Calculated properties

Crystal & Space group & Theory & Imaginary part of the interband dielectric function at 3 eV & Imaginary part of the interband dielectric function at 5 eV \\
\hline
tetragonal Ca$_{2}$Pd$_{4}$GaSi$_{3}$ & P$\bar{4}$m2 & DFT (r2SCAN) & 3.8 & 5.9 \\